Simulation summary

formula	space group	lab value	method	remark	ΔE_f [eV/atom]
WC-type molybdenum mononitride	-	MoN (phase not stated): formation enthalpy = -17 kcal/mol	PW91	-	-0.35
Cu3Ga2AlO6	C2/m	-	DFT (LDA)	-	-1.87
LiPrOS	P4/nmm, tetragonal	-	DFT (r2SCAN)	doubtful: it includes the strain energy of another functional's geometry	-2.67
Li2MnNiO3	P212121	-	PBE+U	-	-1.74
Co4InBi	P-6m2	-	WC	doubtful: it includes the strain energy of another functional's geometry	0.40
SnP	F-43m	-	PET-MAD-S 1.6 (machine-learned potential)	-	0.27
AlInSe3	C2/m, monoclinic	-	optB88-vdW	doubtful: it includes the strain energy of another functional's geometry	-0.68
V4Pr7C9	C2/m, monoclinic	-	DFT (PBE)	-	-0.14
IrRu3	P-6m2, hexagonal	-	DFT (PBEsol)	-	-0.03
ordered Ba0.5Ca0.5ZrO3	Imm2, orthorhombic	-	RPBE	doubtful: it includes the strain energy of another functional's geometry	-3.06
hexagonal zinc monoselenide	-	ZnSe (F-43m): formation enthalpy = -159.1 kJ/mol (298 K)	rSCAN	doubtful: it includes the strain energy of another functional's geometry	-0.83
CoRuSi4	R-3m, rhombohedral	-	vdW-DF-cx	doubtful: it includes the strain energy of another functional's geometry	-0.38